Calculated properties

When an iron-for-cobalt substitution in Nb2CoSi2 in C2/m, #12 (1 of 6 replaced) is calculated with r²SCAN+rVV10, the substitution energy is 0.59 eV. When S substituting for Cl in a sheet of SbSeCl (1 in 12) is calculated with DFT (PBEsol), the substitution energy is 1.57 eV. When Mn substituting for Ta in Ta3Ir in Pm-3n (1 in 24) is calculated with DFT (PBEsol), the average DOS within approximately ±0.4 eV of the Fermi level is 0.625 states/eV per atom, the spin polarization near E_F is 2.82 %, the total spin magnetic moment of the cell is 1.397 μB and the largest atomic spin magnetic moment is 1.771 μB. When Mo2Ni in I4/mcm is calculated with MACE-MPA-0 (machine-learned potential), the C44 is 82.15 GPa, the ν (Hill average) is 0.432, the speed of sound (longitudinal, polycrystalline) is 5.447 km s⁻¹, the shear sound speed (polycrystalline) is 1.883 km s⁻¹ and the θ_D from elastic constants is 265.2 K. When a sulfur-for-selenium substitution (site 2 of 4) in NbMo3Se8 in P-6m2, #187 (1 of 24 replaced) is calculated with rev-vdW-DF2, the average DOS within approximately ±0.4 eV of the Fermi level is 0.243 states/eV per atom. We ran PBEsol+D3(BJ) on a neutral arsenic monovacancy (site 2 of 3) in Al6P2As3Sb in Pmm2, #25 (24-atom supercell, referenced to the pure elements) (remark: doubtful: it includes the strain energy of another functional's geometry) and found that its energy of formation is 3.86 eV. We ran DFT (r2SCAN) on Ga substituting for Al in SrNiAl2 in R-3m (1 in 16) and found that its substitution energy is -0.19 eV. When Ba4Mg4As3PO2 in Amm2, #38 is calculated with M06-SX (remark: doubtful: it includes the strain energy of another functional's geometry), the alloy formation enthalpy from the I4/mmm parent compounds Ba2Mg2As2O and Ba2Mg2P2O is 1.345 meV atom⁻¹. When In substituting for Sn in MgAg2Sn in P4/mmm (1 in 8) is calculated with r²SCAN+SOC (remark: doubtful: it includes the strain energy of another functional's geometry), the substitution energy is -0.16 eV. We ran DFT (PBEsol) on the (100) face of Sr2CdPAs in Cmc21, #36 (8.7 Å thick layer) and found that its electron affinity is 3.20 eV. When neutral silicon on the germanium site (site 5 of 6) in Ge6Si5C in Pm, #6 (72-atom supercell, referenced to the pure elements) is calculated with MACE-MPA-0 (machine-learned potential), the energy of formation is -0.01 eV. We ran optPBE-vdW on MgY2 in P4/mmm, #123 and found that its average DOS within approximately ±0.4 eV of the Fermi level is 1.291 states/eV per atom. When the (010) face of ordered In0.5Ga0.5P0.5As0.5 in Pmm2, #25 (6.1 Å thick layer) is calculated with hybrid DFT (HSE06), the calculated E_g (direct) is 1.412 eV. When the (11-20) face of Ba2AuO2I in R-3m, #166 (6.5 Å thick layer) is calculated with revTPSS (remark: doubtful: it includes the strain energy of another functional's geometry), the γ_surf is 0.41 J/m^2. We ran r²SCAN+D3(BJ) on a sodium-for-hafnium substitution (13-fold site) in Hf3Te2 in I4/mmm, #139 (1 of 15 replaced) and found that its substitution energy is 1.41 eV. We ran DFT (r2SCAN) on a chlorine-for-fluorine substitution in a sheet of TiF (1 of 18 replaced) and found that its average DOS within approximately ±0.4 eV of the Fermi level is 0.415 states/eV per atom.